Calculated properties

1. trigonal NiSiP2 (#156), Sn-on-Si substitution, 11.1% Sn: HSE06 (remark: doubtful: the cell isn't fully relaxed) DOS within ~0.4 eV of EF 0.199 states/eV per atom
2. orthorhombic NiTi (#62): BEEF-vdW DOS within ~0.4 eV of EF 1.043 states/eV per atom
3. Ba3Sc2BiO9 (P-3m1): rev-vdW-DF2 DOS within ~0.4 eV of EF 0.564 states/eV per atom
4. trigonal La3N2S (#164): HSE06 DOS within ~0.4 eV of EF 0.213 states/eV per atom
5. tetragonal Ti3Pd5 (#123), Li-on-Ti substitution (next to 9 Pd and 5 Ti), 1 in 12: HSE06 DOS within ~0.4 eV of EF 0.456 states/eV per atom
6. rhombohedral Ni3GaC (#166): PBEsol DOS within ~0.4 eV of EF 0.512 states/eV per atom
7. tetragonal Y2Ni4CuP3 (#115), neutral Y-on-Cu antisite defect, 40-atom cell: HSE06 DOS within ~0.4 eV of EF 0.308 states/eV per atom
8. In3Al5P6Sb2 (Cm), neutral P vacancy (site 1 of 6), 48-atom cell: MS1 DOS within ~0.4 eV of EF 0.087 states/eV per atom
9. hexagonal Ta4AlB10 (#191), Nb-on-Ta substitution (site 1 of 2), 25% Nb: HSE06 DOS within ~0.4 eV of EF 0.213 states/eV per atom
10. tetragonal Fe3PtNi4 (#139): optB86b-vdW DOS within ~0.4 eV of EF 0.897 states/eV per atom, DOS spin polarization near EF -57.97 %, largest on-site spin moment 2.801 Bohr magnetons
11. cubic Ba2YMoO6 (#225), Sc-on-Y substitution, 1 in 4: PBEsol DOS within ~0.4 eV of EF 0.344 states/eV per atom
12. TiMoS2Se2 (Pm), I substituting for S (site 3 of 4), 25% I: r2SCAN+rVV10 DOS within ~0.4 eV of EF 0.577 states/eV per atom